Simulation summary

Q: What does PBEsol on HSE06 geometries give for Ca on Hf's site next to Nb on Hf's site in monoclinic HfO2 in P21/c (charge -2, spin 1/2, about C1 symmetry, nucleus: O with 1 Nb at 2.03 Å and 2 Hf at 2.06 to 2.11 Å, 2.03 Å from the atom with the most spin) (remark: the sign means little, as η is near 1)?
A: The quadrupole coupling eQVzz/h of ¹⁷O is 1.41 MHz.

Task: estimate the hybrid DFT (HSE06) result for zinc at the germanium position (Zn_Ge) in rutile GeO2 in P42/mnm (spin-polarized, total moment 3 μB at charge state +1 and 2 μB at charge state 0).
Answer: mass-weighted displacement ΔQ between the charge states (+1/0) 1.06 amu^½ Å and largest displacement of an atom between the charge states (+1/0) 0.05 Å

Q: What does r2SCAN+rVV10 give for the polar Pca2₁ phase of ZrO2 with 6.25 cat.% Ga and compensating vacancies on 1.56% of O sites (in-plane lattice fixed to the polar phase's (111) plane at +1% biaxial strain, most stable orientation of this phase, one Zr30Ga2O63 special quasirandom structure)?
A: The mean Bader charge of Ga is 2.00 e, the mean Bader charge of Zr is 2.69 e and the mean Bader charge of O is -1.34 e.

Task: estimate the transition-state theory on HSE06-D3(BJ)//r2SCAN+rVV10 result for the ligand transfer F* + NbCl5 → Cl* + NbFCl4, which hands Cl to a top Zn atom (originally bonded to 5 F) on ZnF2(110) surface (surface unit cell of 1.65 nm²) (remark: r2SCAN+rVV10 missed its lab check on barriers; a higher saddle may lie on the way; a lower path may exist; the products lie above the transition state; the saddle may be that of another motion).
Answer: log10 of the rate constant of crossing the barrier in s⁻¹ (from the adsorbed state, 150 °C) 5.0, log10 of the rate constant of crossing the barrier in s⁻¹ (from the adsorbed state, 250 °C) 6.5 and log10 of the rate constant of crossing the barrier in s⁻¹ (from the adsorbed state, 350 °C) 7.5

Task: estimate the PBEsol on r2SCAN+rVV10 geometries result for Ruddlesden-Popper Sr4Ti3O10 with 2 Sr replaced by Pb per 2 formula units (lowest-energy arrangement among those sampled, no residual stress, space group P-1, a ≤ b on the ideal Ruddlesden-Popper lattice) (remark: not checked against measurements).
Answer: mean Born effective charge of Ti along a 7.11 e, mean Born effective charge of Ti along b 6.70 e, mean Born effective charge of Ti along c 6.45 e, mean Born effective charge of O along a -3.22 e, mean Born effective charge of O along b -3.10 e and mean Born effective charge of O along c -3.09 e

Q: What does r2SCAN molecular dynamics give for the recoil ejection of F from the surface of initially bare W(110), then modified (added F: 21.2 per nm²) (kick along the outward normal to the F atom, which has 1 F-W bond to the surface and is outermost, 0.85 nm² cell at 0 K) (remark: this method missed its lab check on differences between elements' cohesive energies; from the kinematics of one elastic head-on hit from behind, so not a sputtering threshold)?
A: The minimum He ion energy to give the threshold recoil is 11.5 eV, the minimum Ne ion energy to give the threshold recoil is 6.59 eV, the minimum Ar ion energy to give the threshold recoil is 7.54 eV, the minimum Kr ion energy to give the threshold recoil is 10.9 eV, the minimum Xe ion energy to give the threshold recoil is 14.9 eV and the minimum electron energy to give the threshold recoil is 54.1 keV.

Task: estimate the HISS result for an O vacancy with added NH near the interface of SiO2 on the polar faces of 4H-SiC (0.7 Å into the amorphous SiO2 from interface 2, the C face (000-1) of 4H-SiC against SiO2) (remark: one site in one model; not checked against measurements).
Answer: passivation reaction energy (negative if exothermic) exchanging atoms with N2 molecules and H2 molecules (Fermi level at mid-gap of 4H-SiC) -1.69 eV and passivation reaction energy (negative if exothermic) from NH3, releasing H2 (Fermi level at mid-gap of 4H-SiC) -0.47 eV

Q: What does DD-PBE0 on HSE06 geometries give for a boron–zirconium defect pair (B_Al–Zr_Al) in wurtzite AlN in P63mc (charge 0, spin 1/2, about C1 symmetry, nucleus: Al with 4 N at 1.89 to 1.91 Å, 5.31 Å from the atom with the most spin)?
A: The net spin on the atom (in its Voronoi cell) is 0.004 electrons.

Q: What does LAK on r2SCAN geometries give for a Zn atom (neighbours O at 1.85, 1.88 and 1.89 Å; nearest metal Zn at 2.73 Å; 2.55 Å from the defect) at an O vacancy with two H 3.0 Å away (charge +1; as H2; the missing O was bonded to 1 Ga and 2 Zn; the metals nearest to the vacant site are Ga at 1.8 Å, Zn at 2.6 Å, Zn at 2.8 Å, In at 3.1 Å and Ga at 3.7 Å) in underdense amorphous InGaZnO4 of density 4.75 g/cm³ (remark: not checked against measurements; a learned potential made the glass; the structure isn't a minimum in HSE06; the isotropic part lacks core polarization; this form is never the stable one in HSE06)?
A: The isotropic ⁶⁷Zn hyperfine coupling is -7.2 MHz, the principal ⁶⁷Zn hyperfine value (smallest in size) is -4.4 MHz, the principal ⁶⁷Zn hyperfine value (middle in size) is -7.5 MHz and the principal ⁶⁷Zn hyperfine value (largest in size) is -9.9 MHz.

Task: estimate the LAK on r2SCAN geometries result for an O atom (bonded to 1 In and 2 Zn; 1.69 Å from the defect) at interstitial H (charge +1; as a hydroxyl; nearest metals Zn at 2.5 Å, Zn at 2.5 Å, In at 2.6 Å, Zn at 2.9 Å and Zn at 2.9 Å) in amorphous indium-zinc oxide (1:1 In:Zn) (remark: such values missed their lab check; a learned potential made the glass).
Answer: quadrupole coupling C_Q of ¹⁷O 3.14 MHz

Q: What does rev-vdW-DF2 give for an ordered monolayer of the thiol C12H23F3S (R-SH → RS* + ½ H2, R = 12,12,12-trifluorododecyl) on bare Pt(111) surface (molecular coverage 5 nm⁻², 1 per periodic cell) (remark: this kind of calculation missed its lab check; such changes were mostly too negative)?
A: The change in work function on coating is -0.59 eV.

Q: What does BEEF-vdW on rescaled rev-vdW-DF2 geometries give for F diffusion toward the bulk at the Mo(111) surface (most weakly bound F adatom at a coverage of 5.8 atoms/nm² (3 per cell), the rest remaining adsorbed, from its most stable surface site to its most stable subsurface site within 2.15 Å of the surface) (remark: not checked against measurements; metastable, as a structure with another adatom moved lies lower; a lower route may have been missed)?
A: The overall barrier (without zero-point energy) is 5.70 eV.

Q: What does LAK on r2SCAN geometries give for a Zn atom (bonded to 4 O; 3.04 Å from the defect) at an O vacancy holding one H (charge -1; as H on metal; the missing O was bonded to 2 Ga and 1 Zn; nearest metals Ga at 1.7 Å, Ga at 2.0 Å, Zn at 2.2 Å, Ga at 3.6 Å and Ga at 3.6 Å) in amorphous gallium-zinc oxide (1:1 Ga:Zn) (remark: such values missed their lab check; a learned potential made the glass; metals trap two of the electrons)?
A: The quadrupole coupling C_Q of ⁶⁷Zn is 30.2 MHz.

Task: estimate the RPBE on rescaled r2SCAN geometries result for an unsupported 0.46-nm-thick nanosheet with (100) faces, made of Nb3Al in Pm-3n (3 atomic planes, Al/Nb termination top and bottom) (remark: not checked against measurements).
Answer: excess energy over the bulk crystal (0 K, surplus atoms referred to Al metal) 0.892 eV/atom and excess energy per nominal surface area (0 K, surplus atoms referred to Al metal) 1.82 J/m²

Q: What does r2SCAN on r2SCAN+rVV10 geometries give for a Zr atom (in C6H18N3Zr; bonded to 3 N, and to 3 O of the surface) of the adsorbed product of the step O-H* + Zr(NMe2)4 → O-Zr(NMe2)3* + HNMe2 on hydroxylated monoclinic ZrO2(001), with 7.5 bridging OH per nm² (coverage 0.93 per nm²) (remark: the product may have lower forms)?
A: The Bader charge of Zr (ground state) is 2.50 e, the Bader charge of Zr (with the core hole, counting its charge) is 2.46 e and the adsorbate's gain of Bader electrons with the core hole (which overstates the charge transfer) is 0.32.

Task: estimate the detailed balance with unit sticking on RPBE//rev-vdW-DF2 result for iPr-dad adsorbed on Al-terminated NiAl(100) (iPr-dad: 1,4-diisopropyl-1,4-diazabutadiene) (remark: the same calculation in rev-vdW-DF2 missed its lab check on binding energies).
Answer: log10 of the desorption rate constant in s⁻¹ (200 °C) -2.1, log10 of the desorption rate constant in s⁻¹ (300 °C) 1.8 and log10 of the desorption rate constant in s⁻¹ (400 °C) 4.4

Task: estimate the r2SCAN+rVV10//rev-vdW-DF2 result for the reaction (MeCp)* → cyclo[C(CH2)CHCHCHCH]* + H* on Si-terminated ZrSi2(021) (axes c < a < b) (remark: not checked against measurements).
Answer: reaction energy (each species adsorbed separately) -0.56 eV

Q: What does LAK on r2SCAN geometries give for an In atom (bonded to 6 O; 2.61 Å from the defect) (the higher in coupling of 2 such) at interstitial H (charge -1; as a hydroxyl; nearest metals Zn at 2.5 Å, In at 2.6 Å, In at 2.6 Å, In at 2.7 Å and In at 3.1 Å) in amorphous indium-zinc oxide (5:1 In:Zn) (remark: such values missed their lab check, which had only other elements; a learned potential made the glass; it may ionize in a larger cell; metals trap two of the electrons, and in HSE06 such forms are almost never as stable as charge +1; includes a lasting rearrangement of the glass)?
A: The quadrupole coupling C_Q of ¹¹⁵In is 149 MHz.

Task: estimate the HSE06-D3(BJ)//r2SCAN+rVV10 result for the etch step *GaBr2 + Br2(g) → *GaBr2-Br + Br (on 1 P), where Br is shared with Ga (Br2 splitting its Br-Br bond; once the site has reacted with 2 Br2) on clean (110) facet of GaP (1.25 nm² supercell) (remark: not checked against measurements; a barrierless path may exist; a higher saddle may lie on the way; a lower path may exist; the molecule first splits at other atoms; the saddle covers only a later part of the step; the saddle covers only part of the step).
Answer: reverse barrier 0.01 eV

Task: estimate the r2SCAN+rVV10 result for WZ Al0.67Sc0.33N(0001) between (0001)-oriented cobalt plates with no voltage across them (8 cation planes thick, ordered alloy with zigzag chains of the rarer cation, hcp Co strained to fit the film, abrupt single-domain model, planes counted from the interface that the polarization points away from) (remark: not checked against measurements; an electrode reconstructed).
Answer: mean cation Bader charge in cation plane 7 2.23 e and mean cation Bader charge in cation plane 8 2.13 e

Q: What does hybrid DFT (HSE06) give for an O atom (bonded to 4 Ga at 1.93 to 2.07 Å; 4.6 Å from the defect's centre; 1.6 Å into the β-Ga2O3 from the interface) at an O vacancy (charge +2; 6.0 Å into the β-Ga2O3 from the interface) in a stack of a-Al2O3/β-Ga2O3(-201) (remark: one small model of the interface; the glass has partly ordered)?
A: The intrinsic-atomic-orbital (IAO) charge of O (ground state) is -0.75 e.

Q: What does rev-vdW-DF2 with HSE06 band edges give for interstitial Ru in MgAl2O4 spinel in Fd-3m (with the pure elements as reservoirs) (remark: a lower state may be missing; not checked against measurements)?
A: The formation energy with Fermi level in mid gap is 7.51 eV and the most stable charge with Fermi level in mid gap is 2 e.

Q: What does DFT (r2SCAN) give for a magnesium–tungsten defect pair (Mg_In–W_In) in c-In2O3 (charge state +2, on the In site with 6 O neighbors at 2.18 Å and the In site with 6 O neighbors at 2.13–2.23 Å) (remark: such values missed their lab check)?
A: The initial-state O 1s binding-energy shift from the perfect crystal (one atom 1.3 Å from the defect's centre) is 1.06 eV, the initial-state O 1s binding-energy shift from the perfect crystal (one atom 1.4 Å from the defect's centre) is 1.69 eV, the initial-state O 1s binding-energy shift from the perfect crystal (one atom 2.5 Å from the defect's centre) is 0.31 eV, the initial-state O 1s binding-energy shift from the perfect crystal (one atom 2.7 Å from the defect's centre, the lower in value of 2 sorts there) is 0.27 eV, the initial-state O 1s binding-energy shift from the perfect crystal (one atom 2.7 Å from the defect's centre, the higher in value of 2 sorts there) is 1.68 eV and the initial-state O 1s binding-energy shift from the perfect crystal (one atom 2.8 Å from the defect's centre) is 1.17 eV.

Q: What does LC-ωPBE-D3(BJ)/SMD//B3LYP-D4 give for aqueous-phase rupture of the Si–O linkage by the HF2⁻ ion in gallium silicate modeled as the cluster SiF3-OGa(OH)2(H2O) (microsolvated by 3 extra waters, 1 mol/L etchant, associative route) (remark: this method missed its lab check; includes the metal's uptake of water; the metal may hold too few waters; forms with a further bridge, which can be much lower, were left out)?
A: The Gibbs energy of the fourth intermediate relative to the separated reactants (adduct, 25 °C) is -11.9 kJ/mol, the Gibbs energy of the fifth transition state relative to the separated reactants (Si-O breaks, 25 °C) is -7.5 kJ/mol and the Gibbs energy of the product complex relative to the separated reactants (25 °C) is -17.1 kJ/mol.